Simulation summary

Q: What does HSE06 give for SrCa2In3Bi6 (C2/m)?
A: The volume is 30.0 A^3/atom.

Q: What does MACE-MPA-0 (machine-learned potential) give for Cu2ZnSiS2Se2 (Fmm2)?
A: The volume is 20.1 A^3/atom.

Q: What does r2SCAN+D3(BJ)-ATM give for YIn4As5 (I-4m2)?
A: The volume is 29.2 A^3/atom.

Task: estimate the r2SCANh+SOC result for Cd4PbTe5 (R3m).
Answer: volume 37.3 A^3/atom